Simulation summary

| formula | system | functional | remark | stable charge state at the VBM of amorphous InGaZn$_4$O$_7$ [e] | defect charge state with the Fermi level at the conduction band edge of amorphous InGaZn$_4$O$_7$ [e] |
|---|---|---|---|---|---|
| near-interfacial V_O defect with one N atom added, a-HfO$_2$ on a-InGaZn$_4$O$_7$ | 0.9 Å deep in a-InGaZn$_4$O$_7$, measured from interface 2 | TASK | one site in one model; shallow levels aren't counted; includes a wider rearrangement of the stack | 4 | -1 |
| Hf on Zn's site with added H near the interface of amorphous Al2O3 on amorphous InGaZn4O7 | 2.3 Å into the amorphous InGaZn4O7 from interface 1 | HISS | one site in one model; shallow levels aren't counted | 3 | 1 |